{"compound": "3C-gallium phosphide", "system": "H atom occupying a P lattice site (HP), charge state 0, optimized geometry with off-center H, similar to an interstitial-vacancy complex", "method": "r2SCAN", "hydrogen–gallium separation (2 closest Ga atoms neighbouring H or its initial position) [Å]": 1.84, "k_stretch(H–Ga) for the 2 nearest Ga neighbouring H or its starting site [eV/Å²]": 0.3, "hydrogen–gallium separation for the 3rd to 4th closest Ga atoms in the combined coordination environment of H and its starting site [Å]": 3.03, "stretching constant k(H–Ga) for the 3rd–4th nearest Ga among atoms neighboring H or its starting site [eV/Å²]": 0.2}